First-principles data

- Mg3N2 (P63/mmc): HSE12 lowest optical-branch frequency at the BZ center (negative for an imaginary mode) 144.6 cm-1
- FTl (P4/nmm): r2SCAN+rVV10 lowest optical-branch frequency at the BZ center (negative for an imaginary mode) 38.32 cm-1
- OPb3Sn (Pm-3m), keeping the Ca3SnO lattice: r²SCAN lowest optical-branch frequency at the BZ center (negative for an imaginary mode) 37.57 cm-1
- BaMgO2 (P3121): GGA-PBEsol lowest optical-branch frequency at the BZ center (negative for an imaginary mode) 76.70 cm-1, mean clamped-ion dielectric constant 3.715, direction-averaged n(0) 1.927, linear birefringence (e-ray index minus o-ray index) 0.023
- Cs3FO4S (P-43m): r²SCAN lowest optical-branch frequency at the BZ center (negative for an imaginary mode) -35.73 cm-1
- BaPtZn2 (R-3m): GGA-PBEsol lowest optical-branch frequency at the BZ center (negative for an imaginary mode) 39.31 cm-1
- Ir2In2B (Immm): HSE12 lowest optical-branch frequency at the BZ center (negative for an imaginary mode) 85.70 cm-1
- FeGe2 (P42/mnm): r²SCAN lowest optical-branch frequency at the BZ center (negative for an imaginary mode) 80.21 cm-1